Experimentally, V2O5 (Pmmn) has a cohesive energy of 5.56 eV per atom. Experimentally, V2O5 (shcherbinaite, Pmmn) has a density of 3.36 g/cm³ (synthetic).
Task: estimate the r2SCAN+rVV10 result for high-pressure delta-vanadium pentoxide.
Answer: density 4.29 g/cm^3, signed distance to the hull of all other phases (positive above) 19 meV per atom and energy of cohesion 5.93 eV atom⁻¹

Q: What does r2SCAN give for tungsten iron silicide (WFeSi) [No. 216]?
A: The E_form is -0.16 eV atom⁻¹.

Task: estimate the r2SCAN result for calcium rhodium copper hydride (Ca₂RhCuH₆) [No. 225].
Answer: density 4.40 g/cm^3, energy of cohesion 3.28 eV atom⁻¹ and DOS at EF 0.194 per eV per atom

Q: What does PBEsol give for BaCaCd [I4mm] (wavelength: 532, thickness: 10)?
A: The lowest of the three principal plasma energies is 3.28 eV, the optical reflectance for 532 nm light is 59 %, the plasmonic quality factor −ε1/ε2 at 532 nm is 0.77, the CIELAB L* is 81, the CIELAB red–green component is 1 and the CIELAB yellow-blue coordinate b* is 6.

Task: estimate the r2SCAN result for NaAgAs₂S₄ [No. 5].
Answer: net magnetization 0.00 μB per atom

Q: What does r2SCAN give for CaLa₂O₃Te [No. 12]?
A: The average electron effective mass is 1.94 m_0.

As measured, ZnO (P63mc) has a density of 5.61 g/cm³ (bulk) and a cohesive energy of 174 kcal/mol, or 3.77 eV per atom (four-coordinate structure).
Task: estimate the r2SCAN result for sodalite-type zinc oxide.
Answer: density 4.67 g/cm^3, signed distance to the hull of all other phases (positive above) 102 meV per atom and energy of cohesion 3.69 eV atom⁻¹

Q: What does PBEsol give for OsSiS [No. 31]?
A: The net magnetization is 0.00 μB per atom.

Q: What does PBEsol give for intermetallic Pd₄CdAl₃ [No. 229]?
A: The density is 8.70 g/cm^3 and the DOS at EF is 0.38 per eV per atom.

Q: What does r2SCAN+rVV10 give for barium cadmium tin arsenide (BaCdSnAs₂) [No. 36]?
A: The calculated band gap is 0.60 eV.

Task: estimate the r2SCAN result for intermetallic MgRuAl₂ [No. 123].
Answer: E_form -0.42 eV atom⁻¹

Task: estimate the r2SCAN result for Hf2BTe [P63/mmc].
Answer: density 11.00 g/cm^3, signed distance to the hull of all other phases (positive above) -27 meV per atom, energy of cohesion 6.16 eV atom⁻¹ and DOS at EF 0.47 per eV per atom